Task: estimate the BLYP result for the (110) surface of AlFe2W [No. 123] (16.1 Å slab).
Answer: work function φ 4.1 eV

Task: estimate the LDA result for Si_N (next to 1 Al, 4 Sc and 1 Y) in AlSc2YN4 [No. 65] (1 of 16 replaced) (remark: doubtful: it includes the strain energy of another functional's geometry).
Answer: ΔE_sub 7.2 eV

Q: What does BLYP give for the (001) surface of Rh2WO6 [P42/mnm] (13.5 Å film)?
A: The work function φ is 4.0 eV.

Task: estimate the HSE06 result for the (110) surface of Na2KP [No. 225] (12.7 Å slab).
Answer: calculated minimum direct energy gap 0.927 eV

Q: What does r²SCAN+rVV10 give for the (11-20) surface of RuTaPb2O6 [No. 148] (11.3 Å slab)?
A: The valence band maximum below the vacuum level is 4.7 eV.

Task: estimate the r2SCAN result for a neutral S interstitial in Sn3Ge3STe5 [P1] (24-atom cell, from the pure elements) (remark: doubtful: it includes the strain energy of another functional's geometry).
Answer: energy of formation 1.2 eV

Task: estimate the r²SCAN+D3(BJ) result for Na_Ca (next to 12 Au and 2 Ca) in BiAu3Ca2 [No. 191] (1 of 12 replaced) (remark: doubtful: it includes the strain energy of another functional's geometry).
Answer: ΔE_sub 1.9 eV

Task: estimate the DD-r²SCANH result for orthorhombic CsPbCl3 [Pnma].
Answer: calculated widest gap in the density of states around E_F 4.538 eV and calculated highest occupied to lowest unoccupied eigenvalue gap 4.538 eV

Task: estimate the TM result for Cr3TiTe8 [No. 166] (remark: doubtful: differences from other cells or methods may come from unequal k-meshes, smearings or other settings).
Answer: DOS spin polarization near E_F 37.30 %

Task: estimate the vdW-DF-C09 result for v_Ga× (next to 2 Ga and 8 Ti) in Ga3Ti5 [No. 15] (32 atoms per supercell).
Answer: mean density of states in a window of roughly ±0.4 eV centred on E_F 1.184 states/eV per atom, DOS spin polarization near E_F -4.05 %, total magnetization of the cell 8.726 μ_B and maximum local spin moment 0.747 μ_B

Q: What does r2SCAN give for the (110) surface of SnCo4Sc5 [No. 123] (6.5 Å slab)?
A: The mean density of states in a window of roughly ±0.2 eV centred on E_F is 0.702 states/eV per atom.

Q: What does HSE06 give for Au8Cs2Rb2As3P [No. 21]?
A: The calculated band-gap energy is 1.7 eV.

Q: What does r2SCAN give for PtTiSi2 [No. 31]?
A: The calculated band-gap energy is 0.0 eV.

Task: estimate the r²SCAN+rVV10 result for the (010) surface of CdCa2Sb2 [No. 62] (9.2 Å slab).
Answer: E_vac − E_CBM 3.3 eV

Task: estimate the LDA result for the (110) surface of AlMnCrTi [No. 216] (4.2 Å slab) (remark: doubtful).
Answer: mean density of states in a window of roughly ±0.2 eV centred on E_F 1.266 states/eV per atom, DOS spin polarization near E_F -51.92 % and maximum local spin moment 2.727 μ_B

Q: What does PBEsol+DMFT give for Sn8Au2PdAg3 [No. 6]?
A: The largest persistent d-electron local moment in the paramagnet is 0.000 μ_B, the largest instantaneous d-shell magnetic moment is 0.699 μ_B and the QP mass enhancement is 1.002.

Task: estimate the HSE06 result for GaIr2Ca2Si [No. 99].
Answer: mean density of states in a window of roughly ±0.4 eV centred on E_F 0.337 states/eV per atom

Task: estimate the MN12-SX result for Hg_Al in B2 AlCo (1 of 16 replaced).
Answer: mean density of states in a window of roughly ±0.4 eV centred on E_F 0.123 states/eV per atom

Task: estimate the LDA result for Ag3Au [No. 12].
Answer: mean density of states in a window of roughly ±0.2 eV centred on E_F 0.244 states/eV per atom and average Fermi velocity 12.62 10⁵ m/s

Q: What does HISS give for the (001) surface of Ti3B3N [No. 63] (4.5 Å slab)?
A: The calculated band-gap energy is 0.0 eV.

Q: What does r2SCAN give for v_N× (site 1 of 7) in Al5Ga3N7As [No. 8] (32 atoms per supercell)?
A: The mean density of states in a window of roughly ±0.4 eV centred on E_F is 0.095 states/eV per atom.

Task: estimate the vdW-DF3-opt2 result for the (001) surface of HgNa2F4 [No. 12] (15.3 Å slab).
Answer: E_vac − E_CBM 4.3 eV

Q: What does optB86b-vdW give for Cu2RuSc8 [No. 12] (remark: doubtful: it includes the strain energy of another functional's geometry)?
A: The formation enthalpy is -0.3 eV/atom.

Task: estimate the PBEsol result for a neutral N vacancy (next to 2 Ti and 4 W) in TiW3N4 [Imm2] (32-atom cell).
Answer: mean density of states in a window of roughly ±0.4 eV centred on E_F 0.370 states/eV per atom